Formula  Symmetry  Method  Result
monoclinic Fe1 Li4 Ni1 O10 Sc4  C2/c, No. 15  r2SCAN+U  calculated band gap 2.72 eV
orthorhombic Ac3 Ir1 Mg1  Pnma, No. 62  r2SCAN+rVV10  net magnetization 0.00 μB per atom
orthorhombic Li1 Mn1 O4 P1  Cmcm, No. 63  r2SCAN  net magnetization 0.00 μB per atom
MoSi7Se8S7Cl  P1  HSE06  calculated min. direct gap 2.42 eV
tetragonal Ag1 As4 In1 Si2  I-4, No. 82  DD-RSH-CAM with spin-orbit coupling  calculated band gap 0.88 eV
orthorhombic Hf2 La1 Na1 O6  Pmn21, No. 31  HSE06  calculated band gap 5.72 eV
tetragonal Al1 Fe4 Sb1 Ti2  P4/mmm, No. 123  r2SCAN  crystal density 7.69 g/cm^3; energy above the convex hull of competing phases 80 meV atom⁻¹; energy of cohesion 4.50 eV/atom
orthorhombic Li2 O3 Sn1  Fddd, No. 70  r2SCAN  net magnetization 0.00 μB per atom